Crystal & Symmetry & Method & Result \\
\hline
YMgAu & P-62m & r2SCAN meta-GGA & interband ε2 (0.5 eV) 74; interband ε2 (0.75 eV) 49; interband ε2 (1 eV) 25; interband ε2 (1.25 eV) 24; interband ε2 (1.5 eV) 18; interband ε2 (2 eV) 19 \\
Mn2NiIn & F-43m & r2SCAN meta-GGA & interband ε2 (3 eV) 18; interband ε2 (5 eV) 11 \\
La2MgPt3P4 & P-4m2 & r2SCAN meta-GGA & interband ε2 (0.5 eV) 56; interband ε2 (0.75 eV) 32; interband ε2 (1 eV) 20; interband ε2 (1.25 eV) 18; interband ε2 (1.5 eV) 16; interband ε2 (2 eV) 14 \\
Ag2Au3In & Cmmm & r2SCAN meta-GGA & interband ε2 (3 eV) 5.2; interband ε2 (5 eV) 4.2 \\
Pd3CuAl4 & P4/mmm & r2SCAN meta-GGA & interband ε2 (3 eV) 12; interband ε2 (5 eV) 5.5 \\
La2Zn4In3Al & P-4m2 & r2SCAN meta-GGA & interband ε2 (0.5 eV) 32; interband ε2 (0.75 eV) 31; interband ε2 (1 eV) 33; interband ε2 (1.25 eV) 28; interband ε2 (1.5 eV) 24; interband ε2 (2 eV) 24 \\
HgSnSe & Cmcm & r2SCAN+rVV10 & interband ε2 (3 eV) 23; interband ε2 (5 eV) 6.4 \\
La3Mg2Pd4 & C2/m & r2SCAN meta-GGA & interband ε2 (3 eV) 11; interband ε2 (5 eV) 5.8 \\